First-principles data

Crystal & System & Theory & Remark & Result \\
\hline
Ge dangling bond with mixed back-bonding (two Si, one Ge) near SiO2-covered relaxed Si0.5Ge0.5(001) & 0.5 Å into the Si0.5Ge0.5 from interface 2, total charge 0, reaction: Ge• + H2 → Ge-H + H & LC-ωPBE & one path at one site in one model; the released atom ends up bonded, not free; the same calculation in HSE06 missed its lab check & ΔEIS vs. DB⁰ + H2(g) 0.02 eV; ETS relative to neutral DB + H2(g) 1.38 eV; reaction energy from isolated reactants to isolated products 1.21 eV \\
a Si dangling bond (backed by three C) near the interface of SiO2 on 4H-SiC(11-20) & 0.8 Å into the 4H-SiC from interface 1, total charge 0, reaction: Si• + H2 → Si-H + H & RPBE & one path at one site in one model; the same calculation in HSE06 missed its lab check & ΔEIS vs. DB⁰ + H2(g) 0.37 eV; ETS relative to neutral DB + H2(g) 1.15 eV; reaction energy from isolated reactants to isolated products 0.92 eV \\
Si dangling-bond center with three Si-O back bonds near the interface of nitrided SiO2 on (001)-oriented Si & 5.8 Å into the amorphous SiO2 from interface 1, total charge 0, reaction: Si• + H2 → Si-H + H & HISS & one path at one site in one model; the same calculation in HSE06 missed its lab check & ΔEIS vs. DB⁰ + H2(g) 0.52 eV; ETS relative to neutral DB + H2(g) 0.94 eV; energy of the final state with respect to the neutral dangling bond plus free H2 0.65 eV; reaction energy from isolated reactants to isolated products 0.33 eV \\
a Ga dangling bond (backed by two As and one O) near the interface of Al2O3 on Ga-terminated GaAs(001) & 0.8 Å into the GaAs from interface 1, the upper cation-terminated (001) face of GaAs against Al2O3, total charge 0, reaction: Ga• + H2 → Ga-H + H & HSE06 hybrid DFT & one path at one site in one model; the released atom ends up bonded, not free; not checked against measurements & ΔEIS vs. DB⁰ + H2(g) 0.52 eV; ETS relative to neutral DB + H2(g) 1.24 eV; energy of the final state with respect to the neutral dangling bond plus free H2 0.39 eV; reaction energy from isolated reactants to isolated products 1.40 eV \\